First-principles data

formula & case & theory & remark & result \\
\hline
an O vacancy with added NH near the interface of amorphous SiO2 on amorphous InGaZnO4 & 3.3 Å into the amorphous InGaZnO4 from interface 1 & HISS & one site in one model; includes a wider rearrangement of the stack; not checked against measurements & Eb (positive if bound) relative to an isolated NH radical at fixed charge +1 2.30 eV; Eb (positive if bound) relative to an isolated NH radical at fixed charge 0 4.09 eV; BE w.r.t. free NH radical (EF at amorphous InGaZnO4 CB minimum, positive = bound) 4.09 eV \\
O vacancy with added NH near the a-HfO2/a-In2O3 interface & 2.4 Å into the amorphous In2O3 from interface 1 & HSE06 & one site in one model; a lower structure may be missing; the passivant doesn't stay bonded at the defect; includes a wider rearrangement of the stack; not checked against measurements & energy released on binding a free NH radical with the Fermi level at the top of the amorphous In2O3 valence band 4.63 eV; BE vs. free NH radical (mid-gap EF in a-In2O3, positive = bound) 2.59 eV \\